Calculated properties

*CH3C(CH2)(CH3)N → *CH3C(CH2)CH3 + *N over Mo(321) | harmonic transition-state theory on rev-vdW-DF2 (remark: this method missed its lab check on barriers) | log10 of the forward rate constant in s⁻¹ (200 °C) 4.4 | log10 of the forward rate constant in s⁻¹ (300 °C) 6.0 | log10 of the forward rate constant in s⁻¹ (400 °C) 7.2 | log10 of the backward rate constant in s⁻¹ (300 °C, per site at unit coverages) 3.3
the reaction Ru(PF3)3* → Ru(PF3)2* + PF3* on Ru(0001) | harmonic transition-state theory on rev-vdW-DF2 (remark: this method missed its lab check on barriers; an earlier saddle may be higher) | log10 of the forward rate constant in s⁻¹ (200 °C) 8.2 | log10 of the forward rate constant in s⁻¹ (300 °C) 8.9 | log10 of the forward rate constant in s⁻¹ (400 °C) 9.5 | log10 of the backward rate constant in s⁻¹ (300 °C, per site at unit coverages) 7.4
reaction Ir(MeCp)(chd)* → Ir(chd)* + (MeCp)* on Ir(111), chd: 1,3-cyclohexadiene | harmonic transition-state theory on RPBE//rev-vdW-DF2 (remark: the path may rise further; only an estimate, as no saddle converged; the reactant is unbound in this method, so this means little) | log10 of the forward rate constant in s⁻¹ (200 °C) 2.3 | log10 of the forward rate constant in s⁻¹ (300 °C) 4.0 | log10 of the forward rate constant in s⁻¹ (400 °C) 5.2
SiF* dissociation to F* and Si* on the Rh(211) surface | harmonic transition-state theory on RPBE//rev-vdW-DF2 | log10 of the forward rate constant in s⁻¹ (200 °C) -5.5 | log10 of the forward rate constant in s⁻¹ (300 °C) -2.2 | log10 of the forward rate constant in s⁻¹ (400 °C) 0.1 | log10 of the backward rate constant in s⁻¹ (300 °C, per site at unit coverages) 6.8